How well do first-principles methods describe hexagonal Ni2P?

Resistivity at 300 K
- calculated, GGA-PBEsol: 37.13 μΩ cm
- calculated, r²SCAN: 41 μΩ cm
- measured: 32 μΩ cm (293 K)

Lattice constant c
- calculated, GGA-PBE: 3.364 Å
- calculated, PBE0: 3.299 Å
- calculated, DFT-LDA: 3.289 Å
- calculated, HSE: 3.306 Å
- calculated, r²SCAN: 3.351 Å
- calculated, rev-vdW-DF2: 3.356 Å
- calculated, revPBE+D3: 3.285 Å
- calculated, OFR2: 3.341 Å
- calculated, optB86b-vdW: 3.35 Å
- calculated, revPBE: 3.397 Å
- calculated, AM05: 3.311 Å
- calculated, LAK: 3.395 Å
- calculated, r2SCAN+rVV10: 3.34 Å
- calculated, GGA-PBEsol: 3.32 Å
- measured: 3.37 Å (Fe2P type)
- measured: 3.386 Å (Fe2P type, annealed at 850 C, XRD)
- measured: 3.392 Å (Fe2P type, XRD)

Thermal expansion at 300 K
- calculated, r²SCAN: 15.6 10⁻⁶/K
- calculated, PBEsol, quasi-harmonic to first order: 13.8 10⁻⁶/K
- calculated, GGA-PBEsol: 15.4 10⁻⁶/K
- measured: 15.05 10⁻⁶/K (300 to 1073 K)